First-principles data

According to HSE06 hybrid DFT, V_O with added H near the a-HfO2/a-InGaZnO4 interface (in the amorphous InGaZnO4, 6.3 Å away from interface 1) (remark: one site in one model; the passivant doesn't stay bonded at the defect; its depth differs with its charge; this method missed its lab check) has an isotropic 69Ga hyperfine parameter at the most spin-polarized atom in charge state +2 of 1776.8 MHz. At the rev-vdW-DF2 level, the reaction 9 MoO2Br2(g) + 13 SiCl4(g) + 26 H2(g) → Mo3Si(s) + 6 MoOBr3(g) + 12 SiO(g) + 52 HCl(g) (remark: this method missed its lab check, putting depositions too far uphill) shows a reaction energy (electronic) of 56.84 eV, a Gibbs reaction energy at 200 °C, all gases at 1 bar each of 38.45 eV, a Gibbs reaction energy at 300 °C, all gases at 1 bar each of 34.68 eV and a Gibbs reaction energy at 400 °C, all gases at 1 bar each of 30.97 eV. According to RPBE//rev-vdW-DF2, the reaction MoO2(acac)2* → MoO2(acac)* + acac* on Mo(321) precovered with 5.4 Al per nm² (1.67 nm² cell, acac: acetylacetonate) (remark: the barrier may be too high, as the path starts above the reactants' lowest state) has an E_a from the adsorbed reactant of 0.71 eV and an E_TS − E(gas-phase reactant) of -2.04 eV. According to HISS, Cd-site Ti in zincblende cadmium telluride (total spin moment of 1 μB in the +1 charge state and 2 μB in the 0 charge state) (remark: such barriers missed their lab check, and real ones can be far lower) has a classical barrier for electron capture at charge state +1 (configuration-coordinate diagram) of 0.84 eV, an electron capture barrier from Marcus theory (initial charge state +1) of 0.75 eV, a classical hole capture barrier at charge 0 from the configuration coordinate diagram of 0.06 eV and a Marcus barrier for valence-band hole capture by the 0 charge state of 0.06 eV.